First-principles data

NiAg6F8 (R-3) was studied in r²SCAN+U, where its Weiss temperature θ_W equals -0.38 K.